DFT results

## BaCa₃Pt [Pm3̄m, #221]
DFT (r2SCAN) results
magnetisation: 0.031 T
spin polarisation at Fermi level: -30 %